unsupported 5-cation-layer Hf0.5Zr0.5O2 (101) slab cleaved from the tetragonal P42/nmc phase, indexed on a 3.6 × 3.6 × 5.2 Å cell, Hf and Zr in alternate planes, with 3 NH3 taken up on each face per 45 Å² cell / one-shot HSE06 on r²SCAN+rVV10 orbitals and geometries (remark: not checked against measurements; it may have no barrier to the lower form; some molecules are loosely bound and turn easily; sensitive to the arrangement of H; only metastable; the k-mesh can miss a band edge) / EA (bulk band edge, higher-vacuum-level surface) 0.67 eV / E_ea relative to the bulk conduction-band edge (face with the lower vacuum energy) 0.31 eV
slab model of the orthorhombic Pca21 ZrO2 (011) surface (free-standing, 8 cation layers), polar axis c, in-plane lattice relaxed, with areas as cut, with 1 × (OH⁻ added on the positive face and H⁺ added on the negative face) per 38 Å² cell / HSE06 on r²SCAN+rVV10 geometries (remark: not checked against measurements; sensitive to the arrangement of H; the k-mesh can miss a band edge) / electron affinity (EA) based on the bulk conduction band edge, on the face with positive polarisation charge 2.46 eV / electron affinity χ of the negatively poled surface, referenced to the bulk conduction band minimum 1.46 eV
slab model of the orthorhombic Pca21 HfO2 (110) surface (free-standing, 4 cation layers), polar axis c, bare / one-shot HSE06 on r²SCAN+rVV10 orbitals and geometries (remark: not checked against measurements; the k-mesh can miss a band edge) / electron affinity from the bulk CBM, averaged over both surfaces 0.73 eV